transition-state theory on ωB97M-V//r2SCAN+rVV10 run on bare InAs(110), reaction N2H4 → NHNH2* + H* (dissociative adsorption), 1.57 nm² cell (remark: r2SCAN+rVV10 missed its lab check on barriers) finished: log10 of the reaction rate per free site in s⁻¹ from the gas at 1 Torr and 300 °C = -6.2, log10 of the reaction rate per free site in s⁻¹ from the gas at 1 Torr and 400 °C = -5.1, log10(k/s⁻¹) from the adsorbed state at 100 °C = -14.7, log10(k/s⁻¹) from the adsorbed state at 200 °C = -9.1, log10(k/s⁻¹) from the adsorbed state at 300 °C = -5.5, log10(k/s⁻¹) from the adsorbed state at 400 °C = -2.9
HSE06 on r2SCAN geometries run on amorphous InGaZnO4, Ga atom (bonded to 5 O; 3.89 Å from the defect) at an O vacancy with one H 2.7 Å away (charge -1; as H on metal; the missing O was bonded to 1 In and 3 Zn; the metals nearest to the vacant site are In at 1.4 Å, Zn at 2.2 Å, Zn at 2.4 Å, Zn at 3.0 Å and In at 3.2 Å) (remark: such values missed their lab check; a learned potential made the glass; metals trap two of the electrons, and in HSE06 such forms are almost never as stable as charge +1; includes a lasting rearrangement of the glass) finished: ⁷¹Ga quadrupolar coupling constant C_Q = 10.1 MHz
transition-state theory on HSE06-D3(BJ)//r2SCAN+rVV10 run on bare In0.5Ga0.5As(110), etch step *AsH + HBr(g) → Br (on 1 In) + *AsH-H (HBr splitting its H-Br bond; once the site has reacted with 1 HBr), 1.46 nm² cell (remark: not checked against measurements; a barrierless path may exist; a lower path may exist; the alloy is an ordered stand-in) finished: log10 of the reaction rate per free site in s⁻¹ from the gas phase at 1 Torr and 250 °C = 2.1, log10 of the reaction rate per free site in s⁻¹ from the gas phase at 1 Torr and 600 °C = 2.7, log10(k/s⁻¹) for barrier crossing from the adsorbed state at 25 °C = -1.1, log10(k/s⁻¹) for barrier crossing from the adsorbed state at 250 °C = 5.1, log10(k/s⁻¹) for barrier crossing from the adsorbed state at 600 °C = 8.4
optB88-vdW//rev-vdW-DF2 run on the reaction H2O* → OH* + H* on Ru(0001) precovered with 1.3 dmbd per nm², 1.59 nm² cell, dmbd: 2,3-dimethylbutadiene (remark: the same calculation in rev-vdW-DF2 missed its lab check on clean surfaces' barriers; any barrier to entering the layer is left out) finished: apparent activation barrier, referenced to the gas-phase reactant = 0.20 eV
transition-state theory on ωB97M-V//r2SCAN+rVV10 with a CCSD(T) cluster correction run on amorphous SiO2 surface bearing 4.1 OH per square nanometre, etch step (*O)3SiF + HF(g) → (*O)2SiF2 + *OH (HF breaking the Si-O back bond), initial bond lengths at one Si site: Si–F 1.59 Å, Si–O 1.60, 1.63, 1.63 Å, cell area 1.45 nm² (remark: r2SCAN+rVV10 missed its lab check on barriers; one patch of a glass that a learned potential made; one site of one small amorphous model; the reference surface relaxed to a lower form; the surface is metastable, as it has a lower form) finished: log10(k/s⁻¹) from the adsorbed state at 25 °C = -10.5, log10(k/s⁻¹) from the adsorbed state at 250 °C = -0.6, log10(k/s⁻¹) from the adsorbed state at 600 °C = 4.6
DFT-HSE06 run on m-hafnium oxide, C replacing O paired with Si replacing Hf (C_O–Si_Hf), 4-coordinate O site, mean O–Hf bond length 2.20 Å, spin-only moments 1 μB (charge +1) and 0 μB (charge 0) (remark: it has rearranged away from the named sites; one charge is never the lowest (negative U); the host also self-traps holes; such energies were too low in their lab check) finished: vertical luminescence energy for valence-band hole capture, initial defect charge 0 = 2.34 eV, vertical photoionisation energy for hole release from charge state +1 = 4.72 eV
TASK run on O vacancy with added N near the amorphous SiO2/amorphous InGaZnO4 interface (model 2), within non-crystalline InGaZnO4, 2.3 Å from interface no. 1 (remark: one site in one model; one charge is only metastable; the glass itself may hold the carrier; includes a wider rearrangement of the stack; an unsure charge correction; the same calculation in HSE06 missed its lab check) finished: +3/+2 CTL referenced to the VBM of amorphous InGaZnO4 = -0.21 eV
r2SCAN ΔSCF on r2SCAN+rVV10 geometries run on bare W(110) surface, surface W atom (bonded to 10 W, and to 2 C of the adsorbate; 0.2 Å above the adsorbate-free surface's top heavy atom) beside intact adsorbed HfCp(NMe2)3, θ = 0.88 nm⁻² (remark: its lab check passed, but had no case like this; partly dissociated, with a bond stretched by over 18%) finished: W 4f7/2 binding energy (referenced to the Fermi level, calibrated to one measured line) = 31.52 eV, W 4f7/2 relative binding energy (substrate line set to zero) = 0.13 eV, W 4f7/2 XPS shift due to initial-state effects, measured from the substrate's own peak = 0.32 eV, W 4f7/2 final-state shift vs. the substrate line = -0.19 eV